DFT results

According to DFT-r2SCAN, Sc3Pd2Al4 (C2/m) has a mean net atomic charge of Sc from Bader analysis of 1.49 e, a mean net atomic charge of Pd from Bader analysis of -2.69 e and a mean net atomic charge of Al from Bader analysis of 0.23 e. At the DFT-r2SCAN level, Ti8Cu3Zn (P4/mmm) shows a mean net atomic charge of Cu from Bader analysis of -1.21 e and a mean net atomic charge of Zn from Bader analysis of -1.10 e. According to DFT-r2SCAN, ScCoRh2C (P4/mmm) has a mean net atomic charge of Sc from Bader analysis of 1.65 e, a mean net atomic charge of Co from Bader analysis of 0.13 e, a mean net atomic charge of Rh from Bader analysis of -0.43 e and a mean net atomic charge of C from Bader analysis of -0.93 e. According to r²SCAN+rVV10, Cs3Tl3CaCl8 (R-3m) has a mean net atomic charge of Cs from Bader analysis of 0.86 e, a mean net atomic charge of Tl from Bader analysis of 0.74 e, a mean net atomic charge of Ca from Bader analysis of 1.60 e and a mean net atomic charge of Cl from Bader analysis of -0.80 e. According to r²SCAN+rVV10, K3ScNp2Te6 (C2/m) has a mean net atomic charge of K from Bader analysis of 0.79 e, a mean net atomic charge of Sc from Bader analysis of 1.73 e, a mean net atomic charge of Np from Bader analysis of 1.68 e and a mean net atomic charge of Te from Bader analysis of -1.24 e. At the DFT-r2SCAN level, ScTi2Pd8 (C2/m) shows a mean net atomic charge of Sc from Bader analysis of 1.66 e, a mean net atomic charge of Ti from Bader analysis of 1.55 e and a mean net atomic charge of Pd from Bader analysis of -0.60 e. According to DFT-r2SCAN, MoNi14Al (P4/mmm) has a mean net atomic charge of Mo from Bader analysis of 0.75 e, a mean net atomic charge of Ni from Bader analysis of -0.20 e and a mean net atomic charge of Al from Bader analysis of 2.09 e. At the DFT-r2SCAN level, La2Ni3InSi4 (P-4m2) shows a mean net atomic charge of La from Bader analysis of 1.48 e, a mean net atomic charge of Ni from Bader analysis of -0.62 e, a mean net atomic charge of In from Bader analysis of 0.17 e and a mean net atomic charge of Si from Bader analysis of -0.32 e. According to r²SCAN+rVV10, K2PbCl4F2 (C2/m) has a mean net atomic charge of K from Bader analysis of 0.89 e, a mean net atomic charge of Pb from Bader analysis of 1.99 e, a mean net atomic charge of Cl from Bader analysis of -0.58 e and a mean net atomic charge of F from Bader analysis of -0.72 e. According to r²SCAN+rVV10, BaSr2Al2 (Cmc21) has a mean net atomic charge of Ba from Bader analysis of 0.91 e, a mean net atomic charge of Sr from Bader analysis of 0.90 e and a mean net atomic charge of Al from Bader analysis of -1.35 e. According to DFT-r2SCAN, VFe6Si5 (Immm) has a mean net atomic charge of V from Bader analysis of 1.09 e, a mean net atomic charge of Fe from Bader analysis of -0.47 e and a mean net atomic charge of Si from Bader analysis of 0.34 e. According to DFT-r2SCAN, La2ScVS6 (P21/c) has a mean net atomic charge of La from Bader analysis of 1.96 e, a mean net atomic charge of Sc from Bader analysis of 1.86 e, a mean net atomic charge of V from Bader analysis of 1.57 e and a mean net atomic charge of S from Bader analysis of -1.22 e. According to DFT-r2SCAN, V2Te2O9 (Fdd2) has a mean net atomic charge of V from Bader analysis of 2.32 e, a mean net atomic charge of Te from Bader analysis of 2.50 e and a mean net atomic charge of O from Bader analysis of -1.07 e. At the DFT-r2SCAN level, Zr4GaSn (P4/mcc) shows a mean net atomic charge of Zr from Bader analysis of 0.78 e, a mean net atomic charge of Ga from Bader analysis of -1.64 e and a mean net atomic charge of Sn from Bader analysis of -1.47 e. At the DFT-r2SCAN level, Ac2Pd2Au (Cmmm) shows a mean net atomic charge of Ac from Bader analysis of 1.63 e, a mean net atomic charge of Pd from Bader analysis of -1.02 e and a mean net atomic charge of Au from Bader analysis of -1.23 e. According to DFT-r2SCAN, AuSe2 (P21/m) has a mean net atomic charge of Au from Bader analysis of 0.11 e and a mean net atomic charge of Se from Bader analysis of -0.06 e. According to DFT-r2SCAN, RbTe2O6 (Fd-3m) has a mean net atomic charge of Rb from Bader analysis of 0.92 e, a mean net atomic charge of Te from Bader analysis of 3.22 e and a mean net atomic charge of O from Bader analysis of -1.23 e. At the DFT-r2SCAN level, Mn2BiTe (P-6m2) shows a mean net atomic charge of Mn from Bader analysis of 0.83 e, a mean net atomic charge of Bi from Bader analysis of -0.69 e and a mean net atomic charge of Te from Bader analysis of -0.98 e. At the DFT-r2SCAN level, RuRhZnGe (F-43m) shows a mean net atomic charge of Ru from Bader analysis of -0.39 e, a mean net atomic charge of Rh from Bader analysis of -0.53 e, a mean net atomic charge of Zn from Bader analysis of 0.52 e and a mean net atomic charge of Ge from Bader analysis of 0.40 e. According to r²SCAN+U, BiFe6O2(PO4)6 (Pm) has a mean net atomic charge of Bi from Bader analysis of 2.14 e, a mean net atomic charge of Fe from Bader analysis of 2.02 e, a mean net atomic charge of P from Bader analysis of 3.89 e and a mean net atomic charge of O from Bader analysis of -1.44 e. According to DFT-r2SCAN, CaY3Ru (C2/m) has a mean net atomic charge of Ca from Bader analysis of 0.97 e, a mean net atomic charge of Y from Bader analysis of 0.71 e and a mean net atomic charge of Ru from Bader analysis of -3.09 e. At the DFT-r2SCAN level, PaPt5 (F-43m) shows a mean net atomic charge of Pa from Bader analysis of 2.09 e and a mean net atomic charge of Pt from Bader analysis of -0.42 e. At the DFT-r2SCAN level, NaHg2GaF8 (P2/m) shows a mean net atomic charge of Na from Bader analysis of 0.91 e, a mean net atomic charge of Hg from Bader analysis of 1.37 e, a mean net atomic charge of Ga from Bader analysis of 2.20 e and a mean net atomic charge of F from Bader analysis of -0.73 e. At the DFT-r2SCAN level, BaCl2F8 (I-4) shows a mean net atomic charge of Ba from Bader analysis of 1.79 e, a mean net atomic charge of Cl from Bader analysis of 1.25 e and a mean net atomic charge of F from Bader analysis of -0.54 e. According to DFT-r2SCAN, La2RhCu (Amm2) has a mean net atomic charge of La from Bader analysis of 1.24 e, a mean net atomic charge of Rh from Bader analysis of -1.47 e and a mean net atomic charge of Cu from Bader analysis of -1.01 e. According to DFT-r2SCAN, SrLa2Pd4Ge4 (Immm) has a mean net atomic charge of Sr from Bader analysis of 1.40 e, a mean net atomic charge of La from Bader analysis of 1.61 e, a mean net atomic charge of Pd from Bader analysis of -0.77 e and a mean net atomic charge of Ge from Bader analysis of -0.39 e. At the r²SCAN+rVV10 level, Sn3As2Te6 (R-3m) shows a mean net atomic charge of Sn from Bader analysis of 0.67 e, a mean net atomic charge of As from Bader analysis of 0.18 e and a mean net atomic charge of Te from Bader analysis of -0.40 e. At the DFT-r2SCAN level, Y3Rh2PtZn3 (P-62m) shows a mean net atomic charge of Y from Bader analysis of 1.67 e, a mean net atomic charge of Rh from Bader analysis of -1.67 e, a mean net atomic charge of Pt from Bader analysis of -1.55 e and a mean net atomic charge of Zn from Bader analysis of -0.04 e. According to DFT-r2SCAN, YGa5Al (P4/mmm) has a mean net atomic charge of Y from Bader analysis of 1.56 e, a mean net atomic charge of Ga from Bader analysis of -0.59 e and a mean net atomic charge of Al from Bader analysis of 1.41 e. According to DFT-r2SCAN, Y2AgGa3 (P3m1) has a mean net atomic charge of Y from Bader analysis of 1.62 e, a mean net atomic charge of Ag from Bader analysis of -1.05 e and a mean net atomic charge of Ga from Bader analysis of -0.73 e. At the DFT-r2SCAN level, CuAuO2 (R-3m) shows a mean net atomic charge of Cu from Bader analysis of 1.39 e, a mean net atomic charge of Au from Bader analysis of 0.55 e and a mean net atomic charge of O from Bader analysis of -0.97 e. According to DFT-r2SCAN, CaAg3Al2 (Cmmm) has a mean net atomic charge of Ca from Bader analysis of 1.43 e, a mean net atomic charge of Ag from Bader analysis of -0.93 e and a mean net atomic charge of Al from Bader analysis of 0.68 e.